First-principles data

Calculations on a Mg atom occupying a Mo lattice site (Mg_Mo) in 2H-molybdenum disulfide in P63/mmc, #194 with hybrid DFT (HSE06) yield a minimum Mg–S interatomic distance in charge state 0 of 2.47 Å, a magnesium displacement from the lattice site in the 0 charge state of 0.01 Å, a minimum Mg–S interatomic distance in charge state -1 of 2.47 Å, a magnesium displacement from the lattice site in the -1 charge state of 0.02 Å, a minimum Mg–S interatomic distance in charge state -2 of 2.47 Å and a magnesium displacement from the lattice site in the -2 charge state of 0.02 Å.
With ωB97M-V//r²SCAN+rVV10, we obtain for the reaction Mo(cht)(CO)3 → Mo(cht)(CO)2* + CO (Mo(cht)(CO)3 = tricarbonyl(cycloheptatriene)molybdenum) on amorphous Al2O3 surface bearing 7.2 OH groups per nm² (surface cell area 1.11 nm²) (remark: r2SCAN+rVV10 missed its lab check on barriers; one patch of a glass that a learned potential made; the slab has a lower form) an activation barrier from the adsorbed state of 1.35 eV and an energy of the transition state with respect to the separated reactants of 0.18 eV.
With r²SCAN+rVV10//rev-vdW-DF2, we obtain for the surface reaction SiI2CH3_ads → CH3_ads + SiI2_ads on Mo3Si(110), Si termination (remark: not checked against measurements) a surface reaction energy ΔE, each adsorbate in its own cell of 0.50 eV.
Calculations on the reaction H2(g) → H* + H* (dissociative adsorption; H goes to the Al rest atom and H to the Al adatom) at an adatom and the nearest rest atom (bare Al and bare Al) on clean AlN(0001)-2×2 with Al adatoms (1.00 nm² cell) with r²SCAN+rVV10 yield a length of the new H-Al bond in the product (shorter of two) of 1.58 Å and a length of the new H-Al bond in the product (longer of two) of 1.76 Å.